HSE06 gives a neutral vacant scandium site (8-fold site) in MgSc4PtCu2 in R-3m, No. 166 (simulation box of 32 atoms) a density of states N(E) averaged over approximately E_F ± 0.4 eV of 0.577 states/eV per atom.

r2SCAN gives a neutral vacant strontium site (16-fold site) in Sr3Pd7Al2 in C2/m, No. 12 (simulation box of 36 atoms) a density of states N(E) averaged over approximately E_F ± 0.4 eV of 0.355 states/eV per atom.

HISS gives Sc2Zn3Si in Fmmm, No. 69 a density of states N(E) averaged over approximately E_F ± 0.4 eV of 0.426 states/eV per atom.

HSE06 gives Ba3Nb2S7 in I4/mmm, No. 139 a density of states N(E) averaged over approximately E_F ± 0.4 eV of 0.223 states/eV per atom.

PBEsol gives a substitutional manganese impurity at the vanadium site (site 3 of 3) in V5S8 in C2/m, No. 12 (on 1 of 10 sublattice sites) (remark: doubtful: the cells may be in different spin or electronic states, so their differences needn't come from the stated change) a density of states N(E) averaged over approximately E_F ± 0.4 eV of 0.642 states/eV per atom.

HSE06 predicts that Sc4Ir7Ge6 in Im-3m has a density of states N(E) averaged over approximately E_F ± 0.4 eV of 0.311 states/eV per atom.

PBEsol predicts that Zn substituting for Ag in Hf2AgCu in P4mm (1 in 8) has a density of states N(E) averaged over approximately E_F ± 0.4 eV of 0.506 states/eV per atom.

WC predicts that a neutral vacant gallium site in MgAu8Ga2 in P-1, No. 2 (simulation box of 33 atoms) has a density of states N(E) averaged over approximately E_F ± 0.4 eV of 0.258 states/eV per atom.

PBEsol gives a neutral vacant nickel site (site 2 of 3) in ZrNi5Al4 in P4/mmm, No. 123 (simulation box of 40 atoms) a density of states N(E) averaged over approximately E_F ± 0.4 eV of 0.579 states/eV per atom.

PBEsol gives S substituting for N (site 4 of 4) in In5N4P in Cm (1 in 12) a density of states N(E) averaged over approximately E_F ± 0.4 eV of 0.112 states/eV per atom.

PBEsol gives Mg3Ni2In2 in R-3m, No. 166 a density of states N(E) averaged over approximately E_F ± 0.4 eV of 0.362 states/eV per atom.

HSE06 predicts that a substitutional fluorine impurity at the nitrogen site (next to 3 Hf and 3 Zr) in ordered Hf0.375Zr0.625N in R-3m, No. 166 (on 1 of 16 sublattice sites) has a density of states N(E) averaged over approximately E_F ± 0.4 eV of 0.272 states/eV per atom.